Simulation summary

Crystal	Case	Theory	Remark	Quadrupole coupling C_Q of ¹⁷O [MHz]
InGaZnO<sub>4</sub> (amorphous, quench rate = 270 K/ps)	O atom (bonded to 2 In, 1 Ga and 1 Zn; 3.48 Å from the defect) at interstitial H (charge -1; as H on metal; nearest metals Zn at 1.6 Å, In at 1.8 Å, Ga at 2.5 Å, Zn at 3.0 Å and In at 3.2 Å)	LAK on r²SCAN geometries	such values missed their lab check; a learned potential made the glass; usually not the lowest form at this charge	-2.13